Task: estimate the HSE result for phosphorus replacing a dangling-bond carbon atom back-bonded to three silicon atoms close to the interface of SiO2 with the polar surfaces of 4H-SiC (distance from interface 2 1.0 Å, within 4H-SiC, (000-1) C-face in contact with SiO2) (remark: one site in one model; not checked against measurements).
Answer: passivation reaction energy (negative if exothermic) exchanging atoms with black P and graphite (Fermi level at mid-gap of 4H-SiC) -1.07 eV